DFT results

compound & space group & method & remark & ΔE$_{f}$ [eV atom⁻¹] \\
\hline
MnCo$_{3}$PbSi$_{3}$ & R3, no. 146 & r2SCAN meta-GGA & doubtful: it includes the strain energy of another functional's geometry & 0.01 \\